r2SCAN+rVV10 run on CsRu(CN)3 [Fm-3m], (410) surface (remark: may be polar) finished: surface energy = 0.9 J/m2
r2SCAN+rVV10 run on SnBe₁₃Te₁₄ (112̄0) [#156] finished: surface energy = 0.5 J/m2
DFT (r2SCAN) run on MgLi₃GeP₃ (010) [#8] finished: surface energy = 0.6 J/m2
r2SCAN+rVV10 run on La2Ac4O6Te3 [Fmmm], (133) surface finished: surface energy = 0.8 J/m2
DFT (r2SCAN) run on Os₂BaP₂ (001) [#139] finished: surface energy = 0.7 J/m2
DFT (r2SCAN) run on Sc2MoTc3 [P63/mmc], (10-10) surface finished: surface energy = 2.3 J/m2
DFT (r2SCAN) run on Y2CS [P63/mmc], (20-21) surface (remark: may be polar) finished: surface energy = 1.3 J/m2
DFT (r2SCAN) run on CrSiP2ON5 [Cm], (100) surface finished: surface energy = 0.7 J/m2